Computed values

Within PBEsol, the (1 0 1) facet of NbAu2Zn3 in P4/mmm (t_film = 8.3 Å) (remark: doubtful) is found to have a D(E) averaged from about 0.2 eV below to about 0.2 eV above EF of 0.530 states/eV per atom.
Within HSE06, a (001)-oriented film of RbNaCdO2 (≈7-Å-thick layer with the outermost Rb substituted by Tl, indices in the ordered crystal's lattice basis) is found to have an ionization energy of 4.8 eV.